Simulation summary

compound & symmetry & case & functional & remark & result \\
\hline
dissociation of adsorbed cyclo[C(CH2)CHCHCHCH] into cyclo[C(CH)CHCHCHCH]* and H* on Hf/N-terminated HfN(100) & - & - & optB88-vdW//rev-vdW-DF2 & the same calculation in rev-vdW-DF2 missed its lab check & Ea from the adsorbed reactant 1.75 eV; transition-state energy relative to the gas-phase reactant -1.69 eV \\
(101)-oriented alpha-cristobalite SiO2 with 4.9 Q3 Si-OH surface sites per nm² & - & gain peak (mostly the rock of CH3 bonded to C) in the infrared difference spectrum (after less before, reacting groups only, field normal to the surface, 20 cm-1 line width) of the step O-H* + SiMe3(OEt) → O-SiMe2(OEt)* + CH4, cell area 1.6 nm² & r2SCAN+rVV10 & not checked against measurements; the product may have lower forms & increase in infrared intensity per cell (equivalent single line of the same height) 3.2 km/mol \\
niobium trialuminide (NbAl3) & I4/mmm, tetragonal & Mo diffusion via vacancies, starting from an Mo_Al–V_Al pair, whose minimum-energy arrangement puts Mo on the Nb sublattice & r²SCAN & - & net Bader charge of the Mo atom in the transition state -0.85 e; magnetic moment of Mo at the transition state 0 μB; V_rel (saddle point) 0.5 Å^3; nearest molybdenum-aluminum distance at the transition state 2.71 Å; nearest molybdenum-niobium distance at the transition state 2.75 Å \\
single Hf adatom at a close-packed step of V(110) & - & - & r2SCAN+rVV10 & this method missed its lab check on metal adatoms & step-foot adsorption energy, E_ads = E(slab+atom) − E(slab) − E(atom) -6.582 eV \\
As2Se3 (amorphous) & - & one CO molecule, at the transition state in the bottleneck of one simulation cell, centered 2.17 Å from the nearest atom of the unperturbed glass, shortest contact C···Se 3.07 Å & r2SCAN+rVV10 & a learned potential made the glass & harmonic vibrational frequency of the guest's highest mode with the glass atoms frozen 2140 cm-1; rigid-host harmonic frequency ω of guest mode 2 (in descending order of frequency) 180 cm-1; 3rd highest harmonic vibrational wavenumber of the guest in the rigid glass 140 cm-1; 4th highest harmonic frequency from the guest-only partial Hessian 100 cm-1; 5th highest harmonic frequency from the guest-only partial Hessian 80 cm-1 \\
amorphous SiO2 with one OH group to six Si (modelled as Si36O75H6) & - & one NH3 molecule, at one cell's bottleneck, centred 2.04 Å from the nearest atom of the undisturbed glass, closest contact H to O 2.18 Å, at the transition state & r2SCAN+rVV10 & the glass is a bond-switching model; one of the path's saddles is unconfirmed, so the barrier may be too low; a lower path may be missing & 7th highest harmonic frequency from the guest-only partial Hessian 350 cm-1; 8th highest harmonic frequency from the guest-only partial Hessian 260 cm-1; 9th highest harmonic frequency from the guest-only partial Hessian 170 cm-1; 10th highest harmonic frequency from the guest-only partial Hessian 130 cm-1 \\
amorphous InGaZnO_x (In/Ga/Zn molar ratio 1/3/2) & - & O atom (bonded to 1 In and 2 Ga; 3.78 Å from the defect) at an O vacancy (charge +2; the missing O was bonded to 1 In, 2 Ga and 1 Zn; nearest metals In at 2.1 Å, Zn at 2.3 Å, Ga at 2.4 Å, Ga at 2.4 Å and In at 2.8 Å) & r²SCAN & not checked against measurements; a learned potential made the glass; without the cell's charged background, about 0.2 eV higher per unit of positive charge; with the core hole its sign may differ & initial-state O 1s core-level shift (CLS) from the mean O binding energy in the defect-free film -0.04 eV; initial-state O 1s core-level binding energy shift relative to the same atom in the defect-free structure -0.04 eV \\
solid FeMn2(CO)14 & - & molecular crystal, space group C2/m, 2 formula units per primitive cell & r2SCAN-D4//rev-vdW-DF2 & the same calculation in rev-vdW-DF2 missed its lab check on differences between like compounds; melting and decomposition are ignored; this method overstates metal-organics' vapor pressures, on average over tenfold & log₁₀[p_vap(25 °C)/Pa] -1.4; log₁₀[p_vap(75 °C)/Pa] 1.2; log₁₀[p_vap(125 °C)/Pa] 3.2; equilibrium sublimation temperature at p = 1 Torr 369 K \\
Si–Ge bond cleavage in SiH3-GeH3 (SiGe cluster model) by OH⁻ and N(CH3)4⁺ in aqueous solution & - & 3 extra explicit H2O, [preassociated etchant] = 1 M, associative mechanism & ωB97M-V/SMD//B3LYP-D4 & this method missed its lab check; the change with temperature is unreliable; ωB97M-V's barriers for Ge and SiGe are far above those from measured etch rates & Δ‡G at 80 °C (greatest increase from the reactants or any preceding local minimum) 56.0 kJ/mol; log10 of the reaction rate per bond in 1/s from the Eyring equation at 80 °C with the preassociated etchant complex at 1 M 4.6 \\
sinoite (disilicon dinitride oxide) & - & defect pair of B substituting for Si and Al substituting for Si (B_{Si}–Al_{Si}), charge 0, spin 1, about C1 symmetry, nucleus: O with 1 B at 1.44 Å and 1 Si at 1.63 Å, 2.42 Å from the atom with the most spin & r2SCAN on HSE06 geometries & in a test radical the isotropic part was over 25% off the all-electron value & ¹⁷O A_iso -16.2 MHz; anisotropic ¹⁷O hyperfine coupling constant b (A∥ = a + 2b) 3.69 MHz \\
gas-phase dissociative electron attachment e⁻ + NbCl4(NHMe) → NbCl3(NHMe) + Cl⁻ & - & - & CCSD(T)//ωB97X-D3(BJ) & not checked against measurements; some of this molecule's thresholds have a large triples correction & thermochemical onset at 0 K -0.45 eV \\
4H-silicon carbide & - & defect pair of P substituting for Si and O substituting for C (P_{Si}–O_{C}), 4H polytype, charge +2, Cs symmetry, local vibrational mode: the only one, mostly of atoms other than the defect's P and O, in a phonon gap & RPBE at r2SCAN's lattice & its lab check passed, but had no case like this & harmonic vibrational frequency 715 cm-1 \\
V_O defect in the interface region of a-La2O3 on a-SiO2 & - & site in the amorphous La2O3 film, 4.0 Å off interface 2, CN = 4 (La) & HSE & one site in one model; a metastable level; the glass itself may hold the carrier; not converged with the cell's size; this method missed its lab check; includes rebonding & vertical charge transition level above the VBM of amorphous La2O3 (charge +1 → 0) 4.69 eV; structural relaxation energy after vertical charging, q = +1 to q = 0 0.83 eV; vertical charge transition level above the VBM of amorphous La2O3 (charge 0 → +1) 3.07 eV; structural relaxation energy after vertical charging, q = 0 to q = +1 0.79 eV; offset ΔQ of the potential energy minima in the configuration coordinate diagram, +1/0 18.6 amu^½ Å \\
product adduct of the vapor-phase abstraction step GaF3 + GeH3 → GaF2 + GeH3F & - & in the doublet electronic state & PW6B95-D3(BJ)//ωB97X-D3(BJ) & not checked against measurements & ΔH(298 K) relative to separated reactants -84.3 kJ/mol \\
individual niobium adatom on the surface of monolayer 1T-ZrS2 & - & - & rev-vdW-DF2 & the same calculation in r2SCAN+rVV10 missed its lab check on metal adatoms & Eb of the adatom relative to the free atom (negative = bound) -5.751 eV \\
reaction of MoO(NH2)2Cl2 with NH3 to form MoO(NH2)3Cl and HCl in the gas phase & - & - & r2SCAN-D4//ωB97X-D3(BJ) & the same calculation in ωB97M-V missed its lab check on transition metals' reaction enthalpies & enthalpy of reaction at 298 K 42.8 kJ/mol \\
a-Al2O3/a-InGaZn4O7 stack & - & Zn atom (bonded to 3 O at 1.97 to 2.07 Å and 1 N at 2.00 Å; bonded to the added N; 3.1 Å into the amorphous InGaZn4O7 from the interface) at an O vacancy with added N (charge +4; spin moment 1 μB; 1.7 Å into the amorphous InGaZn4O7 from the interface) in a stack & r2SCAN ΔSCF on HSE06 geometries & atoms' shifts narrowly missed their lab check; one small model of the interface; the mean of any spin-split line; includes a wider rearrangement of the stack; atoms move off their sites & Zn 2p BE shift (reference: mean peak position inside the amorphous InGaZn4O7, defect absent) 1.23 eV \\
IrO2 & P42/mnm & Re migration by the interstitial mechanism & optB86b-vdW on r2SCAN geometries & not checked against measurements & energy barrier for migration parallel to [001] 0.75 eV; 3D migration barrier 1.42 eV; transition-state solution energy of Re, highest saddle, vs. elemental bulk Re 4.96 eV; ΔE (true interstitial − most stable form, on a host atom's site) 0.35 eV; interstitial migration energy Em along a path that never takes a substitutional site 0.40 eV \\
a single Zr adatom at an A step (with a square microfacet) of Os(0001) & - & - & transition-state theory on r2SCAN+rVV10 & this method missed its lab check on barriers; the program warned about an electronic state & single-path rate of adatom descent at the step via the hopping mechanism at 25 °C 2.0 s⁻¹; single-path rate of adatom descent at the step via the hopping mechanism at 100 °C 550 s⁻¹; single-path rate of adatom descent at the step via the hopping mechanism at 250 °C 330000 s⁻¹; single-path rate of adatom descent at the step via the hopping mechanism at 400 °C 1.2e+07 s⁻¹ \\
Si(110), with one H on each top Si atom & - & O atom (in OH; bonded to H, and to Si of the surface; donating an H bond to O; one of 2 alike) of reacted H2O2 (split into 2 × OH (on Si)), coverage 0.80 per nm² & r2SCAN ΔSCF on r2SCAN+rVV10 geometries & other products may be lower & binding energy Eb of the oxygen 1s level with respect to the vacuum level of the surface without adsorbates (calibrated to one measured line) 536.42 eV \\
c-boron nitride & - & defect pair of Si substituting for B and Mg substituting for B (Si_{B}–Mg_{B}), charge +1, spin 1/2, about Cs symmetry, nucleus: N with 4 B at 1.56 to 1.57 Å, 2.31 Å from the atom with the most spin, mean of 2 alike & HSE & - & ¹⁴N A-tensor eigenvalue of smallest magnitude 0.86 MHz; intermediate-magnitude principal value of the ¹⁴N hyperfine tensor 0.94 MHz; principal ¹⁴N hyperfine coupling constant of largest magnitude 15.7 MHz; part of the ¹⁴N hyperfine constant a_iso due to core-electron spin polarization -4.78 MHz \\
Ir(111), with a quarter layer of O in fcc hollows (2×2) & - & Cl atom (bonded to In) of intact adsorbed InCl3, coverage 0.98 per nm² & r2SCAN on r2SCAN+rVV10 geometries & partly dissociated, with a bond stretched by over 18% & Bader charge on Cl in the ground state -0.52 e; Bader charge on Cl in the core-hole state, including the charge of the hole 0.07 e; change in adsorbate Bader electron population from the ground state to the core-hole state (overestimates electron transfer) 0.70 \\
dimerized Si0.5Ge0.5(100) with OH at the Si end and H at the Ge end of each dimer, on alternating sides of the row & - & etch step (*GeH)(*Si)2Si(OH) + HF(g) + H2O(g) → (*GeH)(*Si)SiF(OH) + *SiH + H2O(g) (HF breaking the Si-Si back bond, with H2O as the proton's relay), reacting Si initially bonded to O (1.66 Å), Si (2.35 Å), Si (2.36 Å) and Ge (2.47 Å), breaking the 2.35 Å bond, cell area 1.22 nm² & r2SCAN+rVV10 & its k-points omit Γ, so the gap may be too wide; one random arrangement of the alloy & calculated electronic band gap of the thin slab prior to the step, with surface states included 1.49 eV \\
hydroxylated m-HfO2(-111) (2.3 terminal OH and 2.3 μ-OH per nm²) & - & band of the bend of OH bonded to two Hf (the highest in wavenumber of 3 such; one mode per cell) at the reacting site after the step O-H* + HfCl4 → O-HfCl3* + HCl, cell area 1.3 nm² & r2SCAN+rVV10 & not checked against measurements; the product may have lower forms & surface-normal component of the infrared intensity per cell 0.9 km/mol \\
interstitial oxygen near the interface between amorphous Al2O3 and bixbyite In2O3(001) & - & 0.0 Å into the amorphous Al2O3 from interface 2, bonded to 1 Al + 1 In + 1 O at charge +2, bonded to 4 In at charge -2, Fermi level at the VBM of bixbyite In2O3, against O2 molecules & HSE & one site in one model; not checked against measurements & formation energy (q = +1) 0.23 eV; formation energy (q = 0) 1.30 eV \\
bare C-type (bixbyite) In2O3(111) & - & etch step ClF3(g) → ClF2 (on 1 In and 1 O) + F (on 2 In) (ClF3 breaking its Cl-F bond), 1.78 nm² surface cell & r2SCAN+rVV10 & not checked against measurements; a lower path may exist & back-reaction barrier 2.29 eV \\
indium gallium oxide (amorphous, 3 In per 1 Ga) & - & 14 O atoms (those within 4 Å of the defect) at an O vacancy holding one H (charge -1; as H on metal; the missing O was bonded to 3 In and 1 Ga; nearest metals Ga at 1.7 Å, In at 1.9 Å, In at 2.4 Å, In at 2.5 Å and In at 3.6 Å) & r²SCAN & not checked against measurements; a learned potential made the glass; it may ionize in a larger cell; metals trap two of the electrons, and in HSE06 such forms are almost never as stable as charge +1; without the cell's charged background, about 0.2 eV higher per unit of positive charge & mean initial-state ΔEB(O 1s) relative to the same atoms with no defect -0.12 eV \\
gaseous Sb(SMe)3⁺ & - & doublet, cation of: tris(methanethiolato)antimony & ωB97X-D3(BJ) & - & shortest Sb–S bond length (central atom to ligand) 2.340 Å; longest Sb(center)–S(ligand) distance 2.451 Å; smallest sulfur–antimony–sulfur angle 69 degrees; largest angle subtended at Sb by two S atoms 99 degrees \\
TiSi2(131) surface step SiBr3I(ad) → SiBr3(ad) + I(ad) (Strukturbericht C54, Si/Ti-terminated, cell edges a < b < c) & - & - & optB88-vdW//rev-vdW-DF2 & the same calculation in rev-vdW-DF2 missed its lab check; it probably has a faster way to split; no saddle, as the path falls straight to the products; the top lies below the separated reactants or products & barrier along the proposed path, relative to the gas-phase reactant -2.67 eV \\
aluminum (Al) & Fm-3m, cubic & pair of substitutional ruthenium (replacing aluminum) and interstitial oxygen atoms, supercell with 108 lattice sites & RPBE on rescaled r2SCAN geometries & not checked against measurements; may not be converged with the k-mesh; only an order of magnitude, with no vibrational entropy & log₁₀ Keq for the pairing reaction X + Y ⇌ XY at 100 °C (dilute limit, concentrations normalized per host atom) 1.5; log₁₀ Keq for the pairing reaction X + Y ⇌ XY at 400 °C (dilute limit, concentrations normalized per host atom) 1.3 \\
hydroxylated α-Al2O3(0001) termination with 15.3 μ-OH/nm² & - & N atom (bonded to 2 C and In; accepting an H bond from O; one of 3 alike) of intact adsorbed In(NMe2)3, adsorbed at an areal density of 0.73/nm² & PBEsol ΔSCF on r2SCAN+rVV10 geometries & not checked against measurements & core-level N 1s binding-energy shift (relative to N bonded to 2 C and In in gaseous In(NMe2)3) -0.93 eV \\
Ge(100)-(2×1), with one H on each dimer atom & - & reaction Ge-H* + GaMe3 → Ge-GaMe2* + CH4 (ligand exchange on a hydrogen-ended surface), 1.28 nm² cell & transition-state theory on rev-vdW-DF2//r2SCAN+rVV10 & not checked against measurements & log10 of the number of barrier crossings per second per free site from the gas at 1 Torr, 100 °C -5.6; log10 of the number of barrier crossings per second per free site from the gas at 1 Torr, 200 °C -4.4; log10 of the number of barrier crossings per second per free site from the gas at 1 Torr, 300 °C -3.6; log10 of the number of barrier crossings per second per free site from the gas at 1 Torr, 400 °C -3.0; log10 of the surface reaction rate constant in s⁻¹, starting from the adsorbed state, at 100 °C 1.7; log10 of the surface reaction rate constant in s⁻¹, starting from the adsorbed state, at 200 °C 4.0 \\